Calculated properties

Tl3TaS3Se (R3m), V_{S}^{×}, 32-atom cell, chemical potentials of the pure elements by PET-MAD-S 1.6 (machine-learned potential) -> formation enthalpy 4.04 eV
silver sulfide Ag2S3 (Fdd2), (1 0 0) surface plane, 15.0 Å slab by HISS -> computed band gap 2.22 eV